[PBE] fluorite-type PtSn2 [Fm-3m]: ΔEf = -0.37 eV atom⁻¹